DFT results

Formula  Symmetry  System  Theory  Cell volume per atom [Å3/atom]
Nb3Co2Cu  P-3m1  +2% uniaxial strain along [11-20]  r2SCAN+rVV10  14.2